Within r²SCAN, Mg2Au (Pnma, orthorhombic) is found to have a net spin moment of 0.00 μB per atom.
Experimentally, CoAl (Pm-3m) has a density of 6.14 g/cm³ (B2, from lattice parameters). Within PBEsol, B2 CoAl (Pm-3m, cubic) is found to have a calculated density of 6.34 g/cc and a total DOS at the Fermi energy of 0.35 per eV per atom.
As measured, LiBeP (P4/nmm) has a density of 1.98 g/cm³ (anti-PbFCl type). Within r2SCAN+rVV10, LiBeP (P4/nmm, tetragonal) is found to have a calculated density of 2.01 g/cc, an energy relative to competing phases of -127 meV per atom and a cohesive energy of 3.68 eV/atom.
Within PBE, LiPdSi (Cmcm) is found to have a cell volume per atom of 13.8 A^3/atom.